low-cristobalite SiO2 (101) facet terminated by single silanols at 4.9/nm², I atom (in HIOSb; bonded to Sb; accepting an H bond from O) of the adsorbed product of the step O-SbI2* + H2O → O-SbI(OH)* + HI (earlier: SbI3 binds at O-H and loses I as HI), coverage 0.61 per nm² | r2SCAN on r2SCAN+rVV10 geometries (remark: the product may have lower forms; less sure, as electrons probably drifted into a level that the hole pulls down) | Bader charge on I in the core-hole state, including the charge of the hole: 0.20 e | ΔN_Bader of the adsorbate (core-hole state minus ground state, overestimates charge transfer): 0.15
ZrSiO4 (space group I4_1/amd), nearest-neighbor P_Si–N_O pair, in its lowest form at each charge | DD-r2SCAN (remark: not checked against measurements) | lowest principal elastic dipole moment at charge 0 (positive sign: defect expands the lattice): -4.1 eV | second-largest principal component of the elastic dipole tensor for charge state 0 (positive if the defect expands the lattice): 0.3 eV | largest eigenvalue of the defect force-dipole tensor at charge 0 (positive when the defect expands the lattice): 0.5 eV
amorphous multicomponent oxide with In, Ga and Zn cations in a mole ratio of 5:1:6, In atom (neighbours O at 2.01, 2.06, 2.11 and 2.16 Å; nearest metal Zn at 2.92 Å; 2.59 Å from the defect) at an O vacancy (charge +2; the missing O was bonded to 2 In and 1 Ga; nearest metals Ga at 1.8 Å, In at 2.4 Å, In at 2.6 Å, Zn at 3.2 Å and In at 3.5 Å) | LAK on r2SCAN geometries (remark: such values missed their lab check, which had only other elements; a learned potential made the glass; the sign means little, as η is near 1) | ¹¹⁵In quadrupolar coupling constant C_Q: -342 MHz | η_Q: 0.93
cleavage of the Si–Ge bond by aqueous F⁻ in the SiF3-Ge(SiH3)3 cluster model of SiGe, 3 further explicit waters, etchant at 1 mol/L, associative path | PBE0-D3(BJ)/SMD//B3LYP-D4 (remark: this method missed its lab check) | Gibbs energy of the hydrogen-transfer transition state TS5 referenced to infinitely separated reactants at 25 °C: -13.3 kJ mol⁻¹ | Gibbs free energy of the product complex relative to the separated reactants at 25 °C: -87.4 kJ mol⁻¹